| Compound | Space group | Functional | Total magnetic moment per atom [Bohr magnetons per atom] |
|---|---|---|---|
| RbPbCl3 | Pnma | PBEsol | 0.00 |
| Ca2Ni3B6 | Cmmm | PBE | 0.00 |